First-principles data

| Formula | Space group | Case | Method | Remark | Result |
|---|---|---|---|---|---|
| Zn2TaNb3Ge4Sb2 | I4mm | - | DFT-PBEsol | - | density of states N(E) averaged over approximately EF ± 0.4 eV 0.605 states/eV per atom |
| Zr2WMoS8 | Pm | - | PBE+D3(BJ) | - | density of states N(E) averaged over approximately EF ± 0.4 eV 0.549 states/eV per atom |
| WMo2N3 | P-6m2 | - | DFT (LDA) | - | density of states N(E) averaged over approximately EF ± 0.4 eV 0.471 states/eV per atom |
| Zr2CO | P4/mmm | - | DFT-PBEsol | - | density of states N(E) averaged over approximately EF ± 0.4 eV 0.365 states/eV per atom |
| TiTaC | Imma | (001)-plane biaxial strain: +2.25% | DFT-PBE | doubtful: the average over energy may be far from the value at the Fermi level itself, and can even change the other way | density of states N(E) averaged over approximately EF ± 0.4 eV 0.604 states/eV per atom |
| MnB4 | Immm | AFM, alternating (001) planes | DFT-PBE | doubtful | density of states N(E) averaged over approximately EF ± 0.4 eV 0.155 states/eV per atom |
| In6O | R-3m | - | r2SCAN+rVV10 | - | density of states N(E) averaged over approximately EF ± 0.4 eV 0.296 states/eV per atom |
| Cu2NiO4 | Imma | (001)-plane biaxial strain: -0.5% | PW91 | - | density of states N(E) averaged over approximately EF ± 0.4 eV 0.695 states/eV per atom; total energy per atom referenced to zero strain 0.166 meV per atom; average in-plane stress (σxx + σyy)/2 (tensile > 0) -0.709 GPa |
| In5AlN3As3 | Cm | +1.5% [010] uniaxial strain | DFT-PBE | - | density of states N(E) averaged over approximately EF ± 0.4 eV 0.060 states/eV per atom; total energy per atom referenced to zero strain 1.130 meV per atom; stress along the uniaxial loading direction (positive for tension) 1.300 GPa |
| GaGe11 | Cm | - | DFT (LDA) | doubtful | density of states N(E) averaged over approximately EF ± 0.4 eV 0.376 states/eV per atom |
| AlBP2 | C2/m | +2% [010] uniaxial strain | DFT (LDA) | - | density of states N(E) averaged over approximately EF ± 0.4 eV 0.084 states/eV per atom |
| CoPtSi4 | R-3m | cell parameters taken from CoNiSi4 | DFT-PBEsol | - | density of states N(E) averaged over approximately EF ± 0.4 eV 0.172 states/eV per atom |